{"formula": "SrTiO3 perovskite", "case": "strained (111) film, lattice-matched in plane to SrVO3, P-1 structure", "xc": "DFT-LDA", "remark": "not checked against measurements", "strain energy E_strain relative to the zero-stress cell [meV per formula unit]": 54.2, "mean biaxial stress (negative if compressive) [GPa]": -7.9, "biaxial epitaxial strain η (negative = compressive, positive = tensile) [%]": -2.01}
{"formula": "transition state of the gas-phase silylation Rh(acac)(cod) + Si2H6 → Rh(SiH3)(cod) + SiH3OC(CH3)(CHC(CH3)(O))", "case": "singlet path, step 2 of 2; acac: acetylacetonate, cod: 1,5-cyclooctadiene", "xc": "ωB97X-D3(BJ)", "scissile Rh–O bond distance [Å]": 2.25, "Rh–O Mayer BO (bond cleaved in the reaction)": 0.36, "breaking Si–Si bond length [Å]": 3.07, "Mayer BO for the Si-Si bond that undergoes cleavage": 0.10, "r_Rh–Si (bond formed during the reaction) [Å]": 2.29, "Mayer bond order (MBO) of the Rh–Si bond created during the reaction": 0.92}
{"formula": "surface reaction CH3C(CH2)O(ads) + O(ads) → CH3C(CH)O(ads) + OH(ads) on Ru(0001)", "xc": "optB88-vdW//rev-vdW-DF2", "remark": "the same calculation in rev-vdW-DF2 missed its lab check", "activation barrier with respect to the separately adsorbed reactants [eV]": 1.31}
{"formula": "CH2NH adsorbed on NiAl(110) exposing both Al and Ni atoms", "xc": "rev-vdW-DF2", "shortest C-Al distance (adsorbate C, surface Al) [Å]": 2.03, "shortest N-Al distance (adsorbate N, surface Al) [Å]": 1.92, "shortest N-Ni distance (adsorbate N, surface Ni) [Å]": 1.99, "d_C–H of the adsorbed species [Å]": 1.10, "d_C–N of the adsorbed species [Å]": 1.49, "d_N–H of the adsorbed species [Å]": 1.02}
{"formula": "Ce-alloyed polar Pca2₁ ZrO2 with Ce on 6.25% of cation sites", "case": "(111)-oriented film, ε = -2% (biaxial), one Zr30Ce2O64 special quasirandom structure, monodomain, x1 along the long cell axis, x3 along P referenced to fluorite", "xc": "r2SCAN+rVV10", "remark": "not checked against measurements", "stiffness coefficient C44 [GPa]": 87, "stiffness coefficient C55 [GPa]": 92, "stiffness coefficient C66 [GPa]": 127}
{"formula": "clean a-InGaZnO4", "case": "etch step (*Cl)(*O)2ZnCl → the surface without it + ZnCl2(g) (ZnCl2 leaving; once the site has reacted with 2 HCl), surface unit cell of 1.16 nm²", "xc": "ωB97M-V//r2SCAN+rVV10", "remark": "not checked against measurements; one patch of a glass that a learned potential made; other bonds change too", "ΔE_rxn including desorption of the products [eV]": 1.90}
{"formula": "tungsten disilicide (WSi2)", "sg": "I4/mmm", "case": "C11b, uniaxial strain ⊥ (001), transverse lattice vectors fixed", "xc": "r2SCAN meta-GGA", "small-strain longitudinal modulus [GPa]": 586}
{"formula": "MoF/MoSi2(10-11) (hexagonal phase, Si termination)", "xc": "rev-vdW-DF2", "net Bader charge of the adsorbate [e]": -0.04, "change in work function due to adsorption of one adsorbate per 1.07 nm² [eV]": 0.19, "ω_max of the adsorbate (harmonic) [1/cm]": 633}
{"formula": "neutral loss of NH3 on electron ionization of gaseous Fe(CO)3(NH3) (products: Fe(CO)3⁺ + NH3 + 2 e⁻)", "xc": "B2GP-PLYP-D3(BJ)//ωB97X-D3(BJ)", "remark": "not checked against measurements; spin-contaminated", "0 K thermochemical threshold energy [eV]": 8.16}
{"formula": "wurtzite-type Al0.67Sc0.33N doped with zinc on 8.33% of the cation sites and oxygen on 8.33% of the anion sites", "case": "stress-free, Al28Sc16Zn4N44O4 SQS supercell, one configuration", "xc": "DFT (PBEsol)", "basal-plane static dielectric constant at fixed strain": 10.03, "κ33 (static, fixed strain)": 17.40}
{"formula": "YAG (Y3Al5O12)", "sg": "Ia-3d", "case": "interstitial Mg", "xc": "r2SCAN meta-GGA", "minimum Mg–O interatomic distance in charge state +2 [Å]": 1.84}
{"formula": "Si32C16O48H32 supercell representing OSG (SiCOH) with one CH2 bridge per three oxygen bridges", "case": "reaction Si-O + HCl → Si-Cl + H-O of one molecule with one Si-O bond, in the reaction product, for a 1.62 Å bond chosen as representative, where the Si under attack was bound to 3 O and 1 C and the departing O to 2 Si at 142° to the bond", "xc": "r2SCAN+rVV10", "remark": "the glass is a bond-switching model; the attacked bond doesn't fully break", "QTAIM charge of the attacked Si center [e]": 3.10, "AIM charge on the departing oxygen atom [e]": -1.56, "partial charge (Bader) on the molecule's Cl [e]": -0.76, "Bader charge on the transferred H atom [e]": 0.69}